optB88-vdW//rev-vdW-DF2 gives the Langmuir–Hinshelwood step Al(N(CH3)2)* + H* → Al* + HN(CH3)2* on RhAl(110) (Al/Rh termination) (remark: this method puts whole depositions too far uphill) a reaction energy (each species adsorbed separately) of 0.69 eV.
rev-vdW-DF2 predicts that the reaction SiH3CH3* → SiH2CH3* + H* on Sc/Si-terminated ScSi(010) (axes c < a < b) (remark: not checked against measurements; the program warned about an electronic state) has a reaction energy (each species adsorbed separately) of -0.19 eV.
rev-vdW-DF2//r2SCAN+rVV10 gives the reaction MoOF4 → MoOF3* + F* at a full inhibitor layer of (dimethylamino)trimethylsilane (bound by SiMe3(NMe2) + H* → SiC3H9* + C2H7N; 2.8 per nm²) on amorphous SiO2 film surface with an areal OH density of 4.1/nm² (1.45 nm² surface unit cell) (remark: not checked against measurements; a product has no bond to the surface, and might desorb; one patch of a glass that a learned potential made; the slab has a lower form) a reaction energy (from the separated reactants to the adsorbed products) of -0.38 eV.
ωB97M-V//r2SCAN+rVV10 predicts that the reaction Mo(cht)(CO)3 → Mo(cht)(CO)2* + CO (Mo(cht)(CO)3 = tricarbonyl(cycloheptatriene)molybdenum) on (0001) surface of β-Si3N4 with 6.0 OH and 6.0 NH groups per square nanometre (1.50 nm² surface unit cell) (remark: not checked against measurements; the slab has a lower form) has a reaction energy (from the separated reactants to the adsorbed products) of 0.06 eV, a reaction energy (from the separated reactants to the separated products) of 0.26 eV and a desorption energy of the gaseous product of 0.20 eV.
optB88-vdW//r2SCAN+rVV10 predicts that the reaction HfCp(NMe2)3 → C11H22HfN3* + H* (by C-H scission; HfCp(NMe2)3 = (cyclopentadienyl)tris(dimethylamido)hafnium) at a full inhibitor layer of benzotriazole (bound by benzotriazole → C6H4N3* + ½ H2; 4.7 per nm²), less one molecule per cell, on clean (111) surface of copper (1.48 nm² surface unit cell) (remark: not checked against measurements; a product has no bond to the surface, and might desorb; the inhibitors move aside, over an unknown barrier) has a reaction energy (from the separated reactants to the adsorbed products) of -0.40 eV.
optB88-vdW//rev-vdW-DF2 gives C2H5* → CH3CH* + H* on Co/Si-terminated CoSi2(110) (remark: not checked against measurements) a reaction energy (each species adsorbed separately) of 0.01 eV.
rev-vdW-DF2 gives the elementary step CH3CO* + * → CH3C* + O* on W(110) (remark: not checked against measurements) a reaction energy (each species adsorbed separately) of -1.81 eV.
optB88-vdW//rev-vdW-DF2 gives the reaction TiHCl3* → TiCl3* + H* on Al-terminated γ-TiAl(110) (remark: this method puts whole depositions too far uphill) a reaction energy (each species adsorbed separately) of 0.02 eV.
optB88-vdW//r2SCAN+rVV10 predicts that the reaction Hf(NMe2)4 → HfC8H24N4(H)* (in which the surface's O-H bond parts, with what it took from the surface in brackets; Hf(NMe2)4 = tetrakis(dimethylamido)hafnium) at a full inhibitor layer of methanesulfonic acid (bound by MeSO3H + OH* → CH3SO3* + H2O; 4.2 per nm²), less one molecule per cell, on amorphous HfO2 film surface with an areal OH density of 6.7/nm² (1.19 nm² surface unit cell) (remark: not checked against measurements; one patch of a glass that a learned potential made; the reference layer relaxed to a lower form) has a reaction energy (from the separated reactants to the adsorbed products) of -1.29 eV.
rev-vdW-DF2 gives CHNH* → CH* + NH* on Si-terminated C54-TiSi2(111) (remark: not checked against measurements) a reaction energy (each species adsorbed separately) of -0.40 eV.
RPBE//r2SCAN+rVV10 gives the etch step (*Si)2(*SiI)SiI → the surface without it + SiI2(g) (SiI2 leaving, with its neighbour's I; once the site has reacted with 1 I2) on adsorbate-free Si(100)-p(2×2), buckled dimers (surface unit cell of 1.18 nm²) (remark: not checked against measurements; for the first to leave a perfect terrace; it's only for a move to another site) a reaction energy (to the adsorbed products, before desorption) of 2.37 eV.
optB88-vdW//rev-vdW-DF2 gives the reaction CpH* → (Cp)* + H* on Si-terminated TaSi2(10-12) (remark: not checked against measurements) a reaction energy (each species adsorbed separately) of 0.13 eV.
RPBE//rev-vdW-DF2 predicts that the reaction MoCp2Cl2* + Si* → MoCp2Cl* + SiCl* on Mo(110) (remark: this method puts whole depositions too far uphill) has a reaction energy (each species adsorbed separately) of -2.06 eV.
RPBE//r2SCAN+rVV10 gives the etch step F2(g) → F (near the surface, with no covalent bond to it) + F (on 1 B) (F2 breaking its F-F bond) on monolayer h-BN (1.35 nm² cell) (remark: not checked against measurements; a structure isn't fully relaxed) a reaction energy (from the separated reactants to the product) of -0.06 eV.
optB88-vdW//rev-vdW-DF2 gives H loss from cyclic CH2CH2CH2CH2CH2CH2* to cyclic CH2CH2CH2CH2CH2CH* and adsorbed H on Si-terminated Mo3Si(110) (remark: not checked against measurements) a reaction energy (each species adsorbed separately) of 0.31 eV.
optB88-vdW//rev-vdW-DF2 gives the elementary step CH3CHCH2* + * → CH3CHCH* + H* on Ru(10-15) (remark: not checked against measurements) a reaction energy (each species adsorbed separately) of 0.17 eV.
optB88-vdW//rev-vdW-DF2 predicts that the splitting of an adsorbed H2O2 molecule into 2 OH adspecies on Ir(111) (remark: not checked against measurements) has a reaction energy (each species adsorbed separately) of -2.38 eV.
RPBE//rev-vdW-DF2 predicts that RhF* + H* → Rh* + HF* on Rh(111) (remark: this method puts whole depositions too far uphill) has a reaction energy (each species adsorbed separately) of 0.68 eV.
RPBE//r2SCAN+rVV10 gives the etch step *AlCl + *Cl → AlCl2(g) (the Al is an adatom, and takes Cl from the terrace) on (110) surface of RuAl with 1.0 terrace Cl per nm² (surface unit cell of 1.00 nm²) (remark: not checked against measurements; its electronic state is in doubt; r2SCAN+rVV10's magnetism here may be an artefact; the open-shell product is less sure) a reaction energy (to the separated products) of 2.78 eV and a desorption energy of the gaseous product of 2.67 eV.
RPBE//r2SCAN+rVV10 gives the reaction OH* + MeSO3H → O3SMe* + H2O (surface group's replacement) on hydroxylated hexagonal-phase La2O3 (0001) (OH coverage = 10.0 nm⁻²) (surface cell area 1.20 nm²) (remark: not checked against measurements) a reaction energy (from the separated reactants to the separated products, at the best site found) of -1.00 eV.
RPBE//rev-vdW-DF2 predicts that the reaction Al(N(CH3)2)* → Al* + N(CH3)2* on Al-terminated θ-CuAl2(001) (remark: this method puts whole depositions too far uphill) has a reaction energy (each species adsorbed separately) of -0.04 eV.
rev-vdW-DF2 predicts that the step TaI2* + H* → TaI* + HI* on Al3Ta(110) with Al termination (remark: this method puts whole depositions too far uphill) has a reaction energy (each species adsorbed separately) of 1.90 eV.
optB88-vdW//rev-vdW-DF2 predicts that Cl atom transfer from adsorbed SiBrCl2 to the Si-terminated (112) surface of tetragonal WSi2, leaving SiBrCl* (remark: not checked against measurements) has a reaction energy (each species adsorbed separately) of -0.36 eV.
optB88-vdW//rev-vdW-DF2 gives Mo(NH)(OH)Cl2* → Mo(OH)Cl2* + NH* on the Mo/N-terminated β-Mo2N(001) surface (remark: this method puts whole depositions too far uphill; the program warned about an electronic state) a reaction energy (each species adsorbed separately) of 0.39 eV.
r2SCAN+rVV10//rev-vdW-DF2 predicts that the splitting of adsorbed CH3C into adsorbed CH2C and one hydrogen adatom on the silicon-terminated (210) face of TiSi (axis lengths b < c < a) (remark: not checked against measurements) has a reaction energy (each species adsorbed separately) of 0.39 eV.
r2SCAN on r2SCAN+rVV10 geometries predicts that the reaction Si-F + HBr → Si-Br + HF of one molecule with one Si-F bond in fluorinated silicate glass (SiOF) containing 7 at.% F (Si36F8O68 cell) (for one typical Si–F bond of length 1.57 Å, with Si bound to 1 F and 3 O and the departing F bound to 1 Si) (remark: the same calculation in r2SCAN+rVV10 missed its lab check on reaction energies; the glass is a bond-switching model) has a reaction energy (from the free gas and the empty glass, with the by-product removed to the gas, negative if favourable) of 0.96 eV.
r2SCAN+rVV10//rev-vdW-DF2 predicts that the reaction NiCl* → Ni* + Cl* on Ni-terminated δ-Ni2Si(100) (axes b < a < c) (remark: this method puts whole depositions too far uphill) has a reaction energy (each species adsorbed separately) of 0.23 eV.
r2SCAN+rVV10 predicts that the reaction TiCl4 → TiCl3* + Cl* at a full inhibitor layer of acetylacetone (enol) (bound by Hacac → C5H7O2* + ½ H2; 3.4 per nm²), less one molecule per cell, on clean (100) surface of TiN (1.78 nm² surface unit cell) (remark: not checked against measurements) has a reaction energy (from the separated reactants to the adsorbed products) of -3.50 eV.
optB88-vdW//rev-vdW-DF2 gives the splitting of surface-bound SiH2I2 into adsorbed SiH2I and one iodine adatom on the silicon-terminated (112) face of tetragonal MoSi2 precovered with 12.1 oxygen atoms per square nanometer (1.24 nm² surface supercell) (remark: not checked against measurements; the surface itself rearranges; the layer has a lower arrangement that the search missed; may include a further rebuilding of the surface) a reaction energy (each species adsorbed separately) of -0.33 eV.
r2SCAN+rVV10 predicts that the reaction OH* + aniline → NHPh* + H2O (surface group's replacement) on OH-covered bixbyite In2O3(111), bridging OH site density 3.4 per nm² (surface cell area 1.78 nm²) (remark: not checked against measurements; the product isn't quite the equation's) has a reaction energy (from the separated reactants to the separated products) of 0.40 eV, a reaction energy (from the separated reactants to the adsorbed products, before desorption) of -0.88 eV and a desorption energy of the gaseous product of 1.27 eV.
rev-vdW-DF2//r2SCAN+rVV10 predicts that the reaction O-H* + Ru(EtCp)2 → O-Ru(EtCp)* + EtCpH (Ru(EtCp)2 = bis(ethylcyclopentadienyl)ruthenium) at a full inhibitor layer of trimethoxy(propyl)silane (bound by Si(nPr)(OMe)3 + H* → SiC5H13O2* + CH4O; 2.0 per nm²) on a-WO3 with 4.1 OH/nm² (W native oxide model) (1.46 nm² surface unit cell) (remark: not checked against measurements; a surface atom is drawn up, over an unknown barrier; one patch of a glass that a learned potential made) has a reaction energy (from the separated reactants to the adsorbed products) of 2.38 eV and a reaction energy (from the separated reactants to the separated products) of 2.32 eV.
RPBE//rev-vdW-DF2 gives the elementary step CH2NH* → CH2* + NH* on Si-terminated RhSi(011) in the MnP structure (b < a < c setting) (remark: not checked against measurements) a reaction energy (each species adsorbed separately) of 0.70 eV.